Computed values

Task: estimate the r²SCAN result for the iron rhodium boride Fe2Rh6B [#225].
Answer: plasma frequency 4.98 eV, rms Fermi velocity 4.61 ×10⁵ m/s, resistivity times mean free path 9.74 ×10⁻¹⁶ Ω m² and spin polarisation of current 27 %

Task: estimate the r²SCAN result for the lanthanum copper germanide La2CuGe [#11].
Answer: plasma frequency 1.70 eV, rms Fermi velocity 1.94 ×10⁵ m/s, resistivity times mean free path 36.6 ×10⁻¹⁶ Ω m², lowest plasma frequency 1.26 eV, highest plasma frequency 1.98 eV and resistivity times mean free path along best axis 28.7 ×10⁻¹⁶ Ω m²

Q: What does r²SCAN give for ScHfRh2 [Fm-3m]?
A: The plasma frequency is 5.86 eV, the rms Fermi velocity is 5.40 ×10⁵ m/s and the resistivity times mean free path is 8.28 ×10⁻¹⁶ Ω m².

Q: What does r²SCAN give for MgZrNi2 intermetallic [#123]?
A: The plasma frequency is 5.37 eV, the rms Fermi velocity is 5.13 ×10⁵ m/s, the resistivity times mean free path is 9.00 ×10⁻¹⁶ Ω m², the lowest plasma frequency is 5.27 eV, the highest plasma frequency is 5.55 eV and the resistivity times mean free path along best axis is 7.92 ×10⁻¹⁶ Ω m².

Q: What does r²SCAN give for the calcium yttrium tin oxide Ca2YSnO [#123]?
A: The plasma frequency is 3.19 eV, the rms Fermi velocity is 4.18 ×10⁵ m/s, the resistivity times mean free path is 21.1 ×10⁻¹⁶ Ω m², the lowest plasma frequency is 3.15 eV, the highest plasma frequency is 3.21 eV and the resistivity times mean free path along best axis is 20.3 ×10⁻¹⁶ Ω m².

Q: What does r²SCAN give for Ti8WSn2 intermetallic [#71]?
A: The plasma frequency is 1.90 eV, the rms Fermi velocity is 1.90 ×10⁵ m/s, the resistivity times mean free path is 27.9 ×10⁻¹⁶ Ω m², the lowest plasma frequency is 1.20 eV, the highest plasma frequency is 2.43 eV and the resistivity times mean free path along best axis is 17.8 ×10⁻¹⁶ Ω m².

Task: estimate the r²SCAN result for Zr2Ni2Cu intermetallic [#127].
Answer: plasma frequency 4.11 eV, rms Fermi velocity 3.89 ×10⁵ m/s, resistivity times mean free path 12.0 ×10⁻¹⁶ Ω m², lowest plasma frequency 3.75 eV, highest plasma frequency 4.75 eV and resistivity times mean free path along best axis 9.64 ×10⁻¹⁶ Ω m²

Task: estimate the r²SCAN result for Sr4Mg intermetallic [#139].
Answer: plasma frequency 3.13 eV, rms Fermi velocity 4.28 ×10⁵ m/s, resistivity times mean free path 24.5 ×10⁻¹⁶ Ω m², lowest plasma frequency 2.59 eV, highest plasma frequency 3.36 eV and resistivity times mean free path along best axis 21.6 ×10⁻¹⁶ Ω m²

Q: What does r²SCAN give for CaMg2CuAu4 [R-3m]?
A: The plasma frequency is 5.32 eV, the rms Fermi velocity is 8.39 ×10⁵ m/s, the resistivity times mean free path is 15.5 ×10⁻¹⁶ Ω m², the lowest plasma frequency is 3.72 eV, the highest plasma frequency is 5.96 eV and the resistivity times mean free path along best axis is 12.7 ×10⁻¹⁶ Ω m².

Q: What does r²SCAN give for the magnesium palladium antimonide MgPd15Sb4 [#123]?
A: The plasma frequency is 2.87 eV, the rms Fermi velocity is 3.54 ×10⁵ m/s, the resistivity times mean free path is 23.3 ×10⁻¹⁶ Ω m², the lowest plasma frequency is 2.20 eV, the highest plasma frequency is 3.16 eV and the resistivity times mean free path along best axis is 19.2 ×10⁻¹⁶ Ω m².

Task: estimate the r²SCAN result for BaCaPd2Al4 intermetallic [#38].
Answer: plasma frequency 3.86 eV, rms Fermi velocity 5.91 ×10⁵ m/s, resistivity times mean free path 20.4 ×10⁻¹⁶ Ω m², lowest plasma frequency 3.40 eV, highest plasma frequency 4.26 eV and resistivity times mean free path along best axis 17.8 ×10⁻¹⁶ Ω m²

Q: What does r²SCAN give for the scandium cobalt silicide ScCo2Si2 [#139]?
A: The plasma frequency is 4.14 eV, the rms Fermi velocity is 4.61 ×10⁵ m/s, the resistivity times mean free path is 14.4 ×10⁻¹⁶ Ω m², the lowest plasma frequency is 3.54 eV, the highest plasma frequency is 5.13 eV and the resistivity times mean free path along best axis is 10.4 ×10⁻¹⁶ Ω m².

Task: estimate the r²SCAN result for CaY2Rh3 intermetallic [#123].
Answer: plasma frequency 5.51 eV, rms Fermi velocity 7.97 ×10⁵ m/s, resistivity times mean free path 13.5 ×10⁻¹⁶ Ω m², lowest plasma frequency 5.42 eV, highest plasma frequency 5.67 eV and resistivity times mean free path along best axis 13.3 ×10⁻¹⁶ Ω m²

Task: estimate the r²SCAN result for BaCu2Ga intermetallic [#59].
Answer: plasma frequency 4.27 eV, rms Fermi velocity 5.77 ×10⁵ m/s, resistivity times mean free path 16.7 ×10⁻¹⁶ Ω m², lowest plasma frequency 2.27 eV, highest plasma frequency 5.17 eV and resistivity times mean free path along best axis 12.3 ×10⁻¹⁶ Ω m²

Q: What does r²SCAN give for CaLa3Ga4 [P4/mmm]?
A: The plasma frequency is 3.58 eV, the rms Fermi velocity is 4.39 ×10⁵ m/s, the resistivity times mean free path is 19.1 ×10⁻¹⁶ Ω m², the lowest plasma frequency is 3.48 eV, the highest plasma frequency is 3.77 eV and the resistivity times mean free path along best axis is 17.4 ×10⁻¹⁶ Ω m².

Q: What does r²SCAN give for Ca2AuSn [P4/mmm]?
A: The plasma frequency is 5.71 eV, the rms Fermi velocity is 8.71 ×10⁵ m/s, the resistivity times mean free path is 14.4 ×10⁻¹⁶ Ω m², the lowest plasma frequency is 3.47 eV, the highest plasma frequency is 6.55 eV and the resistivity times mean free path along best axis is 10.9 ×10⁻¹⁶ Ω m².

Q: What does r²SCAN give for Ba2CaF8 [C2/m]?
A: The plasma frequency is 2.28 eV, the rms Fermi velocity is 5.29 ×10⁵ m/s, the resistivity times mean free path is 49.8 ×10⁻¹⁶ Ω m², the lowest plasma frequency is 0.06 eV, the highest plasma frequency is 3.95 eV and the resistivity times mean free path along best axis is 16.6 ×10⁻¹⁶ Ω m².

Q: What does r²SCAN give for the iron germanide Fe3Ge [#223]?
A: The plasma frequency is 4.43 eV, the rms Fermi velocity is 5.37 ×10⁵ m/s, the resistivity times mean free path is 17.5 ×10⁻¹⁶ Ω m² and the spin polarisation of current is 87 %.

Q: What does r²SCAN give for Ca2IrAg intermetallic [#123]?
A: The plasma frequency is 4.55 eV, the rms Fermi velocity is 8.10 ×10⁵ m/s, the resistivity times mean free path is 20.1 ×10⁻¹⁶ Ω m², the lowest plasma frequency is 4.51 eV, the highest plasma frequency is 4.56 eV and the resistivity times mean free path along best axis is 20.0 ×10⁻¹⁶ Ω m².

Task: estimate the r²SCAN result for Rh2HfGa intermetallic [#123].
Answer: plasma frequency 4.40 eV, rms Fermi velocity 5.69 ×10⁵ m/s, resistivity times mean free path 14.8 ×10⁻¹⁶ Ω m², lowest plasma frequency 2.87 eV, highest plasma frequency 6.45 eV and resistivity times mean free path along best axis 7.34 ×10⁻¹⁶ Ω m²

Q: What does r²SCAN give for FeCoNiPt [Pmmm]?
A: The plasma frequency is 6.25 eV, the rms Fermi velocity is 6.15 ×10⁵ m/s, the resistivity times mean free path is 9.73 ×10⁻¹⁶ Ω m², the lowest plasma frequency is 6.06 eV, the highest plasma frequency is 6.48 eV and the resistivity times mean free path along best axis is 8.28 ×10⁻¹⁶ Ω m².

Q: What does r²SCAN give for CuAg3Au4 intermetallic [#139]?
A: The plasma frequency is 8.34 eV, the rms Fermi velocity is 12.9 ×10⁵ m/s, the resistivity times mean free path is 9.46 ×10⁻¹⁶ Ω m², the lowest plasma frequency is 8.06 eV, the highest plasma frequency is 8.47 eV and the resistivity times mean free path along best axis is 9.03 ×10⁻¹⁶ Ω m².

Task: estimate the r²SCAN result for Hf3Zr3CrBi2 [P-62m].
Answer: plasma frequency 2.44 eV, rms Fermi velocity 2.71 ×10⁵ m/s, resistivity times mean free path 24.0 ×10⁻¹⁶ Ω m², lowest plasma frequency 1.54 eV, highest plasma frequency 3.62 eV and resistivity times mean free path along best axis 11.1 ×10⁻¹⁶ Ω m²

Task: estimate the r²SCAN result for Ca2Ag4GaAl3 intermetallic [#115].
Answer: plasma frequency 5.76 eV, rms Fermi velocity 7.65 ×10⁵ m/s, resistivity times mean free path 11.9 ×10⁻¹⁶ Ω m², lowest plasma frequency 4.25 eV, highest plasma frequency 6.39 eV and resistivity times mean free path along best axis 9.65 ×10⁻¹⁶ Ω m²